LiAg2Ga [Fm-3m] by GGA-PBE -> density of states within about 0.4 eV of the Fermi level 0.269 states/eV per atom